First-principles data

MgPd2Al2 [P4/mbm] was studied in DFT-r2SCAN, where its unscreened plasma energy of free electrons equals 5.14 eV, its least unscreened plasma energy over polarisations equals 4.97 eV, its lowest plasmon equals 16.09 eV, its plasmonic quality −ε1/ε2 at 633 nm equals 0.14, its sunlight absorbed by an opaque piece equals 38 % and its daylight through a 10 nm film equals 20 %.
Within DFT-r2SCAN, cubic Sc$_4$O [Pm$\bar{3}$m, no. 221] is found to have a unscreened plasma energy of free electrons of 2.79 eV, a lowest plasmon of 7.86 eV, a plasmonic quality −ε1/ε2 at 633 nm of 0.08, a sunlight absorbed by an opaque piece of 49 %, a daylight through a 10 nm film of 34 % and a mean interband ε2 from 800 to 2500 nm of 25.
Within DFT-r2SCAN, orthorhombic SrAuSn$_3$ [Cmmm, no. 65] is found to have a unscreened plasma energy of free electrons of 4.23 eV, a least unscreened plasma energy over polarisations of 2.45 eV, a lowest plasmon of 11.96 eV, a plasmonic quality −ε1/ε2 at 633 nm of 0.18, a sunlight absorbed by an opaque piece of 37 % and a daylight through a 10 nm film of 25 %.
tetragonal TiV$_3$Mo$_4$ [P4/mmm, no. 123] was studied in DFT-r2SCAN, where its unscreened plasma energy of free electrons equals 7.51 eV, its lowest plasmon equals 11.21 eV, its plasmonic quality −ε1/ε2 at 633 nm equals 0.02, its sunlight absorbed by an opaque piece equals 32 %, its daylight through a 10 nm film equals 15 % and its width of hyperbolic range equals 0.00 eV.